magnesium cadmium zinc sulfide Mg2CdZnS4 in Cm, (010)-oriented surface, 8.0 Å thick layer by HSE => ionization energy 6.99 eV
C1 Cr3 N5 Ti3 in P3m1, B(N) defect (site 1 of 5), substituted fraction x = 1/20 by GGA-PBEsol (remark: not the ground state; doubtful: the cell isn't fully relaxed) => substitution energy 2.56 eV
Hf1 Se3 Te3 Zr2 in Cm, two-dimensional (2D) nanosheet, 1-layer by rVV10 => work function 5.05 eV
Zn2SnSiN4 in I-4, Fe substituting for Sn, 1 in 5 by r²SCAN => net spin moment of the cell 4 μB, largest spin moment on one atom 3.322 μB